Simulation summary

## CF4 adsorption complex on clean Pd(111), adsorbed without dissociation, 0.95/nm²
vdW-DF2 results
remark: the same calculation in r2SCAN+rVV10 missed its lab check
adsorption energy (negative if bound): -0.18 eV

## hydroxylated monoclinic HfO2(001), with 7.6 bridging OH per nm², reaction O-H* + (O)2Zr(C5H5)(NMe2)* → (O)3Zr(C5H5)* + HNMe2 (later ligand exchange; following O-H* + ZrCp(NMe2)3 → O-Zr(C5H5)(NMe2)2* + HNMe2 and then O-H* + O-Zr(C5H5)(NMe2)2* → (O)2Zr(C5H5)(NMe2)* + HNMe2; the grafted Zr is bonded to three O of the surface), 1.06 nm² supercell
rev-vdW-DF2//r2SCAN+rVV10 results
remark: r2SCAN+rVV10 missed its lab check on barriers; a higher saddle may lie on the way; the path ends above the lowest product, and the step's own rise may be far lower
overall barrier (largest rise from any state to a later one, desorption included): 1.66 eV

## Ga1 In1 O4 Zn1 (P2/m), W incorporated on the In sublattice, Ga and Zn ordered in rows, charge +2, spin 1/2, on the In site with 6 O at a mean 2.19 Å, about Ci symmetry, nucleus: W with 6 O at 1.92 to 2.04 Å, part of the defect and with the most spin
DD-PBE0 on HSE06 geometries results
remark: sensitive to the k-mesh
net spin on the atom (in its Voronoi cell): 0.761 electrons

## O vacancy near the interface of SiO2 on Si0.75Ge0.25(001) strained to Si, 5.7 Å into the amorphous SiO2 from interface 1, total charge 0, reaction: Si-Si + HCl → Si-Cl + H-Si
HSE06 + transition-state theory with a kT/h prefactor results
remark: one path at one site in one model; an end point may not be fully relaxed; may include a change elsewhere in the stack; more than one step, with one saddle converged; not checked against measurements
log10 of the zero-point-corrected reverse rate per second (at 125 °C): -21.3
log10 of the zero-point-corrected reverse rate per second (at 400 °C): -7.1

## bare β-Si3N4(0001), C atom (bonded to H and 2 C) of intact adsorbed RuCp2, coverage 0.67 per nm²
r2SCAN+rVV10 results
remark: the surface is metastable, as it has a lower form; partly dissociated, with a bond stretched by over 18%
bond length C-H: 1.08 Å
shortest bond length C-C: 1.36 Å
longest bond length C-C: 1.47 Å
height above the adsorbate-free surface's top heavy atom: 2.3 Å

## (101) surface of α-cristobalite SiO2 with a single-silanol density of 4.9 nm⁻², C atom (in a molecule with no bond to the surface; bonded to 2 C and 2 Co) of intact adsorbed dicobalt hexacarbonyl tert-butylacetylene, areal coverage of 0.61 per square nanometer
r2SCAN ΔSCF on r2SCAN+rVV10 geometries results
remark: its lab check passed, but had no case like this
core-level C 1s binding energy (from the vacuum level of the adsorbate-free surface, calibrated to one measured line): 289.94 eV

## OH/H2O-terminated AlN(0001) (3:1, one ligand on every top Al) after HF adsorption at 4.0 nm⁻², removal of one surface atom as NH3(g), 1.00 nm² surface cell
r2SCAN+rVV10 results
remark: not checked against measurements; a rebuilt layer, which a real surface needn't reach; an upper bound; the polar slab has an unscreened field; the starting surface has a lower form
removal energy (at the easiest site found, with any ligands taken from the surface): 2.27 eV

## gaseous SbMe2(OiPr), name: isopropoxodimethylantimony
G0W0@ωB97X-D3(BJ)//ωB97X-D3(BJ) results
binding energy of occupied level 1 (counted from the highest, with levels of like energy grouped): 8.7 eV